| Formula | Symmetry | Case | Functional | Remark | Result |
|---|---|---|---|---|---|
| (0 1 0) orthorhombic BaSnS3 surface | No. 62 | film thickness 3.9 Å | HSE06 hybrid DFT | - | calculated energy band gap 3.80 eV |
| rhombohedral Sn2SSe3 | No. 166 | nanosheet, 2 monolayers | HSE06+D3 | - | ⟨dNN⟩ 2.644 Å; vertical height h between the lowest and highest atoms 9.633 Å; mean interlayer spacing ⟨d⟩ 6.471 Å |
| orthorhombic TeO2 (tellurium dioxide) | No. 19 | Ni_Te, dopant: Ni, 25% | PBEsol+U | - | total spin magnetic moment of the cell 2 Bohr magnetons; max. atomic spin moment ms 1.794 Bohr magnetons |
| tetragonal MgSc6In | No. 123 | Ta_Sc (next to 2 In, 2 Mg and 8 Sc), on 1 of 24 sublattice sites | mBEEF | - | density of states within about 0.4 eV of the Fermi energy 1.304 states/eV per atom |
| triclinic W3CrB4 | No. 1 | Se_B (site 4 of 4), on 1 of 16 sublattice sites | HSEsol+SOC | - | density of states within about 0.4 eV of the Fermi energy 0.329 states/eV per atom |
| Au2Al | - | (110) thin film, ≈10 Å thick, Au → Ag substitution at the outermost Au sites | r2SCAN meta-GGA | - | WF 4.39 eV |
| rhombohedral GaAlBi2 | No. 160 | Sb_Bi (next to 3 Al and 1 Ga), on 1 of 14 sublattice sites | DFT-LDA | doubtful: it includes the strain energy of another functional's geometry | energy of substitution -0.39 eV |
| TiTaGe | P31m | neutral Ta vacancy, 27-atom cell, from the pure elements | r2SCAN meta-GGA | - | ΔEf 2.03 eV |
| (10-10) rhombohedral Ti3Mo3Al2 surface | No. 155 | film thickness 10.2 Å | r2SCAN meta-GGA | - | WF 3.95 eV |
| monoclinic BaAuNiF6 | No. 5 | - | HSE06 hybrid DFT | - | mean atomic volume 17.2 A^3/atom |
| ZnGeSn2O6 | R3 | Cu substituting for Zn, 1 in 4 | DFT (PBEsol) | - | total spin magnetic moment of the cell 1 Bohr magnetons; max. atomic spin moment ms 0.173 Bohr magnetons |
| tetragonal PH4Br (phosphonium bromide) | No. 129 | Vac_H[0], supercell size: 48 atoms | rVV10 | - | total spin magnetic moment of the cell 1 Bohr magnetons; max. atomic spin moment ms 0.137 Bohr magnetons |
| orthorhombic Ta2Rh3 | No. 43 | - | HSE12s | - | density of states within about 0.2 eV of the Fermi energy 0.501 states/eV per atom |
| orthorhombic Hf4IrZn3 | No. 47 | Vac_Hf[0] (next to 6 Hf, 4 Ir and 4 Zn), supercell size: 32 atoms | r2SCAN meta-GGA | - | density of states within about 0.4 eV of the Fermi energy 0.487 states/eV per atom |
| gamma-Ba4Ta2O9 | No. 176 | Ca_Ba (site 3 of 3), on 1 of 8 sublattice sites | SOGGA11 | - | calculated widest gap in the density of states around EF 4.479 eV; calculated HOMO-LUMO energy gap ΔEHL 4.479 eV |
| triclinic Ca5Ge3O11 | No. 2 | S_O (site 4 of 11), on 1 of 22 sublattice sites | GW (G0W0 from r²SCAN) | - | calculated widest gap in the density of states around EF 5.827 eV; calculated HOMO-LUMO energy gap ΔEHL 5.827 eV |
| (10-10) trigonal NbTi2C3 surface | No. 164 | film thickness 5.3 Å | HSE06 hybrid DFT | - | density of states within about 0.2 eV of the Fermi energy 0.198 states/eV per atom |
| (1 1 0) tetragonal Ti3TaCoAl5 surface | No. 99 | film thickness 5.9 Å | EAM (force field) | - | surface energy per unit area 1.20 J/m^2 |
| monoclinic ZrCl2I2 | No. 13 | Cu_i[0], supercell size: 30 atoms | N12 | doubtful: a missing or small moment may come from starting with too little spin, or none | calculated widest gap in the density of states around EF 1.796 eV |
| triclinic K2B4BiPO12 | No. 2 | - | DFT (PBEsol) | - | mean atomic volume 11.9 A^3/atom |
| hexagonal W3MoS6Te2 | No. 187 | Mo_W[0] (next to 6 Te), 36-atom supercell, referenced to the pure elements | HSE06 hybrid DFT | doubtful: it includes the strain energy of another functional's geometry | ΔEf -0.66 eV |
| (1 0 0) orthorhombic SnGeTe2 surface | No. 43 | film thickness 10.8 Å | MACE-MPA-0 (machine-learned potential) | - | surface energy per unit area 0.30 J/m^2 |
| cubic TaRu2In | No. 225 | - | HSE06 hybrid DFT | doubtful | calculated energy band gap 0.43 eV |
| monoclinic Li2In2STe3 | No. 5 | Ge_In, on 1 of 8 sublattice sites | r²SCAN+rVV10+SOC | - | calculated widest gap in the density of states around EF 0.729 eV; calculated HOMO-LUMO energy gap ΔEHL 0.000 eV |
| (1 0 0) tetragonal Rh8Pd surface | No. 139 | film thickness 8.0 Å | r²SCAN+rVV10 | - | density of states within about 0.2 eV of the Fermi energy 1.609 states/eV per atom |
| rhombohedral Ba2Pd6SiP | No. 166 | - | DFT (PBEsol) | - | density of states within about 0.4 eV of the Fermi energy 0.367 states/eV per atom |
| (11-20) rhombohedral MgIr2Zn6 surface | No. 166 | film thickness 14.6 Å | DFT (PBEsol) | - | WF 4.05 eV |
| ZrIBr2 | Amm2 | neutral Zr-on-I antisite, 32-atom cell | rVV10 | - | density of states within about 0.4 eV of the Fermi energy 0.650 states/eV per atom |
| (1 0 0) tetragonal WCoNi2 surface | No. 139 | film thickness 7.0 Å | EAM (force field) | - | surface energy per unit area 2.12 J/m^2 |
| Au2ZnAt4 | P-42m | Hg substituting for Au, 1 in 8 | HSE06 hybrid DFT | doubtful: it includes the strain energy of another functional's geometry | energy of substitution 0.35 eV |
| V2W | - | (10-10) thin film, thickness ≈ 11 Å, indexed as {211} in the underlying cubic cell | MS-PBEl | - | calculated energy band gap 0.00 eV |
| tetragonal Al5N4P | No. 119 | Vac_P[0], 50-atom supercell, referenced to the pure elements | r2SCAN meta-GGA | - | ΔEf -0.45 eV |